According to PBE0@PBE, a freestanding sheet of Sn<sub>2</sub>S<sub>3</sub>Se has a calculated lowest direct band-gap energy E<sub>dir</sub> of 2.596 eV.
At the SevenNet-0 (machine-learned potential) level, Zn2HfSnO6 in R3 shows an atomic volume of 11.8 Å^3/atom.
According to optB88-vdW, Co<sub>2</sub>TiAg in Pmm2 (remark: doubtful: it includes the strain energy of another functional's geometry) has an E<sub>f</sub> of 0.14 eV/atom.
According to TASK, CuAu-I AlGaAs<sub>2</sub> has a directionally averaged hole effective mass (harmonic mean) of 0.219 mₑ.